First-principles data

LAK on r²SCAN geometries predicts that an O atom (bonded to 1 Ga and 2 Zn; 3.32 Å from the defect) at an O vacancy holding one H (charge +1; as H on metal; the missing O was bonded to 2 In and 2 Zn; nearest metals In at 1.9 Å, In at 2.4 Å, Zn at 2.8 Å, Zn at 2.8 Å and Zn at 3.0 Å) in amorphous InGaZnO4 quenched at 270 K/ps (remark: such values missed their lab check; a learned potential made the glass) has a ¹⁷O C_Q of 3.67 MHz.
LAK on r²SCAN geometries gives an O atom (bonded to 2 In and 2 Zn at 1.93 to 2.20 Å) in amorphous phase of In-Ga-Zn-O with 5:1:3 cation stoichiometry (defect-free, quenched sample 2) (remark: such values missed their lab check; a learned potential made the glass) a ¹⁷O C_Q of -3.45 MHz.
HSE06 on r²SCAN geometries gives an O atom (bonded to 2 In and 1 Ga; 2.86 Å from the defect) at an O vacancy (charge 0; the missing O was bonded to 1 Ga and 3 Zn; nearest metals Ga at 1.4 Å, Zn at 1.7 Å, Zn at 2.0 Å, Zn at 2.2 Å and In at 2.9 Å) in amorphous phase of In-Ga-Zn-O with 1:1:2 cation stoichiometry (remark: such values missed their lab check; a learned potential made the glass) a ¹⁷O C_Q of 5.42 MHz.
r²SCAN gives an O atom (bonded to 1 In, 1 Ga and 1 Zn at 1.82 to 2.08 Å) in amorphous phase of In-Ga-Zn-O with 1:1:4 cation stoichiometry (defect-free, quenched sample 4) (remark: such values missed their lab check; a learned potential made the glass) a ¹⁷O C_Q of 5.12 MHz and an asymmetry ηQ of the quadrupole coupling tensor of 0.56.
HSE06 on r²SCAN geometries predicts that an O atom (bonded to 4 In at 2.14 to 2.20 Å) in amorphous phase of In-Ga-Zn-O with 3:1:1 cation stoichiometry (defect-free, quenched sample 1) (remark: such values missed their lab check; a learned potential made the glass) has a ¹⁷O C_Q of -2.46 MHz.
LAK on r²SCAN geometries predicts that an O atom (bonded to 2 In and 1 Zn at 1.94 to 2.09 Å) in amorphous phase of In-Ga-Zn-O with 2:1:1 cation stoichiometry (defect-free, quenched sample 5) (remark: such values missed their lab check; a learned potential made the glass) has a ¹⁷O C_Q of 4.27 MHz.
r²SCAN gives an O atom (bonded to 1 In and 2 Zn at 1.97 to 2.09 Å) in amorphous phase of In-Ga-Zn-O with 5:1:6 cation stoichiometry (defect-free, quenched sample 3) (remark: such values missed their lab check; a learned potential made the glass; the sign means little, as η is near 1) a ¹⁷O C_Q of 2.53 MHz and an asymmetry ηQ of the quadrupole coupling tensor of 0.95.
r²SCAN predicts that an O atom (bonded to 2 In and 1 Ga; 2.89 Å from the defect) at an O vacancy (charge +2; the missing O was bonded to 3 In; nearest metals In at 2.2 Å, In at 2.9 Å, In at 3.0 Å, Zn at 3.1 Å and Ga at 3.6 Å) in amorphous In-Ga-Zn oxide (In:Ga:Zn = 2:1:2) (remark: such values missed their lab check; a learned potential made the glass) has a ¹⁷O C_Q of 5.44 MHz and an asymmetry ηQ of the quadrupole coupling tensor of 0.48.
r²SCAN predicts that an O atom (bonded to 1 Ga and 2 Zn; 3.92 Å from the defect) at an O vacancy (charge +2; the missing O was bonded to 2 Ga and 1 Zn; nearest metals Zn at 2.2 Å, Ga at 2.3 Å, Ga at 2.3 Å, Ga at 3.0 Å and Ga at 3.2 Å) in amorphous phase of In-Ga-Zn-O with 1:2:1 cation stoichiometry (remark: such values missed their lab check; a learned potential made the glass) has a ¹⁷O C_Q of 4.96 MHz and an asymmetry ηQ of the quadrupole coupling tensor of 0.08.
HSE06 on r²SCAN geometries predicts that an O atom (bonded to 3 In and 1 Zn; 3.52 Å from the defect) at an O vacancy (charge +2; the missing O was bonded to 4 In; nearest metals In at 2.1 Å, In at 2.3 Å, In at 2.3 Å, In at 2.6 Å and Zn at 3.0 Å) in a-InZnO (In:Zn = 1:1) (remark: such values missed their lab check; a learned potential made the glass) has a ¹⁷O C_Q of -2.66 MHz.
HSE06 on r²SCAN geometries gives an O atom (bonded to 1 In, 1 Ga and 1 Zn; 3.89 Å from the defect) at interstitial H (charge +1; as a hydroxyl; nearest metals Zn at 2.3 Å, Zn at 2.5 Å, In at 2.7 Å, Ga at 2.9 Å and Ga at 3.0 Å) in amorphous In-Ga-Zn oxide (In:Ga:Zn = 2:2:1) (remark: such values missed their lab check; a learned potential made the glass; includes a lasting rearrangement of the glass) a ¹⁷O C_Q of 4.00 MHz.
r²SCAN gives an O atom (bonded to 3 In; 2.43 Å from the defect) at interstitial H (charge +1; as a hydroxyl; nearest metals In at 2.6 Å, In at 2.7 Å, In at 2.7 Å, Ga at 2.9 Å and In at 3.0 Å) in amorphous In-Ga-Zn oxide (In:Ga:Zn = 10:1:1) (remark: such values missed their lab check; a learned potential made the glass) a ¹⁷O C_Q of 5.59 MHz and an asymmetry ηQ of the quadrupole coupling tensor of 0.28.